According to HISS, a threefold-coordinated Si atom with one dangling bond and three N neighbours, near the interface between Si3N4 and the polar faces of Al0.25Ga0.75N (depth 5.1 Å in a-Si3N4 from interface 2 with the N face (000-1) of Al0.25Ga0.75N) (remark: one site in one model; the glass itself may hold the carrier; the same calculation in HSE06 missed its lab check) has a transition level above valence band of Al0.25Ga0.75N (0/-1) of 3.76 eV.